First-principles data

With DFT (PBEsol), we obtain for ordered Sn0.0625Si0.25Ge0.6875 (Pm) an energy of mixing from Sn5Ge11 and Si5Ge11 in the Pm structure of 10.95 meV/atom.